Calculated properties

α-quartz SiO$_2$(10$\bar{1}$0) at a vicinal silanol density of 7.6 nm⁻², reaction O-H* + InMe3 → O-InMe2* + CH4 (first ligand exchange), cell cross-section 1.31 nm² parallel to the surface by transition-state theory on ωB97M-V//r²SCAN+rVV10 with a CCSD(T) cluster correction (remark: r2SCAN+rVV10 missed its lab check on barriers) -> log10 of the rate of crossing the barrier in s⁻¹ (from the gas at 1 Torr, per free site, 100 °C) 2.3, log10 of the rate of crossing the barrier in s⁻¹ (from the gas at 1 Torr, per free site, 200 °C) 1.7, log10 of the rate of crossing the barrier in s⁻¹ (from the gas at 1 Torr, per free site, 300 °C) 1.3, log10 of the rate of crossing the barrier in s⁻¹ (from the gas at 1 Torr, per free site, 400 °C) 1.1, log10 of the rate constant of crossing the barrier in s⁻¹ (from the adsorbed state, 100 °C) 5.3, log10 of the rate constant of crossing the barrier in s⁻¹ (from the adsorbed state, 200 °C) 6.8